Computed values

r2SCAN with the RPA's correction run on chalcopyrite copper gallium diselenide, neutral vacant Cu site (VCu) finished: RPA-corrected copper vacancy formation energy = 0.63 eV
r2SCAN with the RPA's correction run on Cu3VTe3Se (No. 160), neutral vacant Cu site (Va_Cu) finished: RPA-corrected copper vacancy formation energy = 1.06 eV